Computed values

| crystal | space group | system | functional | result |
|---|---|---|---|---|
| InGaBi2 | Amm2 | - | PBEsol | formation energy per atom 0.04 eV/atom |
| trigonal VMo$_{2}$TaSe$_{8}$ | P3m1 | -1.5% uniaxial strain parallel to [11$\bar{2}$0] | mBEEF | net magnetization 0.14 μB/atom |